Task: estimate the hybrid DFT (HSE06) result for a C dangling bond (backed by three Si) with added F near the interface of nitrided SiO2 on the polar faces of 4H-SiC (1.0 Å into the 4H-SiC from interface 2, the C face, (000-1), of 4H-SiC against nitrided SiO2) (remark: one site in one model).
Answer: net spin moment (charge state 0) 0.00 μB, length of the F atom's shortest bond, to C (charge state 0) 1.427 Å and intrinsic atomic orbital (IAO) charge of the F atom (charge state 0) -0.31 e

Q: What does B3LYP-D4/C-PCM give for the second intermediate in the aqueous cleavage of the Si-O bond of Si(OSiH3)3-OH (a cluster model of SiO2) by F⁻ with NH4⁺ (3 further explicit waters, etchant at 1 mol/L, its parts already together, associative path; at this point: adduct)?
A: The Si-O distance (bond to the leaving group) is 1.831 Å, the Si-F distance (new bond) is 1.742 Å and the angle between the new bond and the bond to the leaving group is 178 degrees.

Task: estimate the r2SCAN with a full core hole result for an O atom (neighbours Zn at 1.91 Å (which has 4 O), Zn at 2.06 Å (5 O), In at 2.15 Å (5 O), In at 2.35 Å (6 O); 1.79 Å from the defect) at an O vacancy (charge +2; the missing O was bonded to 1 In, 1 Ga and 1 Zn; nearest metals In at 2.1 Å, Ga at 2.3 Å, Zn at 2.4 Å, In at 3.0 Å and In at 3.4 Å) in amorphous InGaZnO4 (1 eV broadening, energy scale calibrated to ZnO's measured peak) (remark: such values missed their lab check; a learned potential made the glass).
Answer: onset of the O K-edge absorption (where the cross-section reaches 0.25 Mb) 531.54 eV, centroid of the O K-edge absorption (over 528 to 548 eV) 538.15 eV, peak energy of the O K-edge absorption (1st of 3 peaks) 533.8 eV, peak energy of the O K-edge absorption (2nd of 3 peaks) 537.4 eV and peak energy of the O K-edge absorption (3rd of 3 peaks) 541.9 eV

Task: estimate the ωB97M-V//ωB97X-D3(BJ) result for the AsOBr2 + Br⁺ + 2e⁻ channel in the electron ionization of gas-phase AsOBr3 (remark: not checked against measurements).
Answer: thermochemical threshold energy at 0 K 13.80 eV

Task: estimate the PBEsol ΔSCF on r2SCAN+rVV10 geometries result for a C atom (in C9H9O3Ru; bonded to 2 H, C and Ru; C-C 1.42 Å, C-Ru 2.25 Å) of the adsorbed product of the step Ru(dmbd)(CO)3 → C9H9O3Ru* + H* (Ru(dmbd)(CO)3 dissociates at a C-H bond of one of the diene's methyls; dmbd = 2,3-dimethylbutadiene) on Ru(0001)-(2×2) with 0.25 ML of O in hcp sites (coverage 0.99 per nm²) (remark: not checked against measurements; the product may have lower forms).
Answer: core-level C 1s binding-energy shift (relative to C bonded to 2 H, C and Ru in gaseous Ru(dmbd)(CO)3, after adding the adsorbate-free surface's work function) -0.20 eV

Q: What does r2SCAN+rVV10 give for the reaction O-H* + MoOF4 → O-MoF4(OH)* on hydroxylated m-ZrO2(-111) with 4.5 × 10¹⁴ bridging OH/cm² (1.33 nm² cell) (remark: other bonds change too)?
A: The H-O distance at the transition state (a bond that the reaction forms) is 1.19 Å, the Mo-O distance at the transition state (a bond that the reaction forms) is 1.92 Å, the O-H distance at the transition state (a bond that the reaction breaks) is 1.27 Å and the lower bound on the transition state's imaginary frequency is 1668 cm-1.

Task: estimate the RPBE//rev-vdW-DF2 result for SiH2Br2_ads on molybdenum (321) (remark: the same calculation in rev-vdW-DF2 missed its lab check; some starts fell apart, so it may be short-lived).
Answer: adsorption energy (negative if bound) -0.03 eV and formation energy (against HBr(g), SiH4(g) and H2(g)) -1.42 eV

Task: estimate the DFT (r2SCAN) result for S incorporated on an interfacial Al lattice site in a commensurate Al3Sc(111)/Ti(0001) heterostructure (substituting for Al 3.6 Å from the interface plane, one solute atom per 0.87 nm², matched at 1:4 surface cells, rotated by 0°, Ti strained by -1.6% and -1.6%) (remark: not checked against measurements; an idealized interface, with no sites tried inside the Ti).
Answer: segregation energy from a substitutional site in bulk Al3Sc (negative if bound) -0.20 eV